DFT results

Si diffusion along the Σ7 (321)[-111] symmetric tilt grain boundary in fcc Ir | r2SCAN (remark: this method missed its lab check) | segregation energy from its most stable site in bulk Ir (negative if bound): -0.91 eV